First-principles data

We ran optB88-vdW//rev-vdW-DF2 on the reaction Ir(CH2CHCHCH2)(Cp)* → Ir(Cp)* + CH2CHCHCH2* on Ir(111) precovered with 5.6 NH per nm² (1.61 nm² cell) (remark: the same calculation in rev-vdW-DF2 missed its lab check on clean surfaces' barriers; the layer has a lower arrangement that the search missed; counts from the reactant's rearranged layer; the top may be too high, as its layer is in a higher form than the reactant's; the search may have missed a lower arrangement of the layer; DFT didn't follow the whole path; it binds differently on the clean surface; the clean surface's value is doubtful) and found that its energy of the transition state less that on the clean surface, both relative to the gas is 1.60 eV.

We ran RPBE//rev-vdW-DF2 on the reaction H2* → 2 H* on Al/Co-terminated CoAl(110) precovered with 7.7 Cl per nm² (0.91 nm² cell) (remark: the program warned about an electronic state; the clean surface's value is doubtful; it binds differently on the clean surface) and found that its energy of the transition state less that on the clean surface, both relative to the gas is 1.29 eV.

When the reaction CoCp2* → Co(cyclo[CCHCHCHCH])(Cp)* + H* on Co/Si-terminated CoSi(100) precovered with 2.6 N(CH3)2 per nm² (1.56 nm² cell) is calculated with RPBE//rev-vdW-DF2, the energy of the transition state less that on the clean surface, both relative to the gas is 1.04 eV.

We ran r2SCAN+rVV10//rev-vdW-DF2 on the reaction Ru(CH2CHCH2)2(cod)* → Ru(CH2CHCH2)(cod)* + CH2CHCH2* on Ru(0001) precovered with 7.5 NH per nm² (1.59 nm² cell, cod: 1,5-cyclooctadiene) (remark: the same calculation in rev-vdW-DF2 missed its lab check on clean surfaces' barriers; the layer has a lower arrangement that the search missed; it binds differently on the clean surface; the clean surface's value is doubtful) and found that its energy of the transition state less that on the clean surface, both relative to the gas is 1.73 eV.

We ran optB88-vdW//rev-vdW-DF2 on the reaction WO2Cl* → WO2* + Cl* on Si-terminated tetragonal WSi2(112) precovered with 12.9 O per nm² (1.24 nm² cell) (remark: the same calculation in rev-vdW-DF2 missed its lab check on clean surfaces' barriers; the saddle has no imaginary mode on a rigid slab; the surface itself rearranges; the layer rearranges into a higher form than its reference, and a lower one may exist; may include a further rebuilding of the surface) and found that its energy of the transition state less that on the clean surface, both relative to the gas is 1.55 eV.

When H2_ads → 2 H_ads on Mo(110) (NH precoverage = 12.5 nm⁻²) (slab cell with a surface area of 1.12 nm²) is calculated with optB88-vdW//rev-vdW-DF2 (remark: the same calculation in rev-vdW-DF2 missed its lab check on clean surfaces' barriers; it binds differently on the clean surface), the energy of the transition state less that on the clean surface, both relative to the gas is 0.29 eV.

When the reaction Rh(C2H4)2(acac)* → Rh(CH3C(O)CHC(CH2)O)(C2H4)2* + H* on Rh(111) precovered with 10.2 O per nm² (1.57 nm² cell, acac: acetylacetonate) is calculated with rev-vdW-DF2 (remark: this method missed its lab check on clean surfaces' barriers; it binds differently on the clean surface), the energy of the transition state less that on the clean surface, both relative to the gas is 1.75 eV.

When the reaction Cu(P(CH3)3)(Cp)* → Cu(P(CH3)3)* + (Cp)* on Al-terminated θ-CuAl2(001) precovered with 6.6 CH3 per nm² (1.83 nm² cell) is calculated with RPBE//rev-vdW-DF2 (remark: the saddle has no imaginary mode on a rigid slab; the surface itself rearranges; the layer rearranges into a higher form than its reference, and a lower one may exist; it binds differently on the clean surface), the energy of the transition state less that on the clean surface, both relative to the gas is 3.12 eV.

We ran optB88-vdW//rev-vdW-DF2 on dissociation of adsorbed SiH2Cl2 into SiH2Cl* and Cl* on Si-terminated CoSi2(111) bearing 0.7 ⁱPr-DAD per nm² (1.49 nm² cell, iPr-dad: 1,4-diisopropyl-1,4-diazabutadiene) (remark: the same calculation in rev-vdW-DF2 missed its lab check on clean surfaces' barriers; the clean surface was searched harder than the layer; the clean surface's cell may differ in width; it binds differently on the clean surface) and found that its energy of the transition state less that on the clean surface, both relative to the gas is -0.32 eV.

When the reaction NiCp(NO)* → Ni(cyclo[CCHCHCHCH])(NO)* + H* on Si-terminated NiSi2(111) precovered with 5.2 CH3 per nm² (slab cell with a surface area of 1.15 nm²) is calculated with rev-vdW-DF2 (remark: this method missed its lab check on clean surfaces' barriers; it binds differently on the clean surface), the energy of the transition state less that on the clean surface, both relative to the gas is 0.74 eV.

When the reaction Sc(MeCp)3* → Sc(MeCp)2* + (MeCp)* on Al/Sc-terminated Al3Sc(111) precovered with 2.5 CH3CH(CH2)CH3 per nm² (2.03 nm² cell) is calculated with r2SCAN+rVV10//rev-vdW-DF2 (remark: the same calculation in rev-vdW-DF2 missed its lab check on clean surfaces' barriers; the barrier may be too high, as the path starts above the reactants' lowest state; only an estimate, as no saddle converged; the clean surface's value is doubtful), the energy of the transition state less that on the clean surface, both relative to the gas is 0.59 eV.

When MoI4* → MoI3* + I* on Cl-precovered, Si-terminated Mo3Si(110) (7.4 Cl/nm²) (slab cell with a surface area of 1.35 nm²) is calculated with rev-vdW-DF2 (remark: this method missed its lab check on clean surfaces' barriers; the layer rearranges into a higher form than its reference, and a lower one may exist; it binds differently on the clean surface), the energy of the transition state less that on the clean surface, both relative to the gas is 2.98 eV.

When the RhF6* → RhF5* + F* elementary reaction on Si-terminated MnP-type RhSi ((011) facet, axes b < a < c) with an Cl precoverage of 7.6 per nm² (slab cell with a surface area of 1.58 nm²) is calculated with r2SCAN+rVV10//rev-vdW-DF2 (remark: the same calculation in rev-vdW-DF2 missed its lab check on clean surfaces' barriers; the layer rearranges into a higher form than its reference, and a lower one may exist), the energy of the transition state less that on the clean surface, both relative to the gas is 1.91 eV.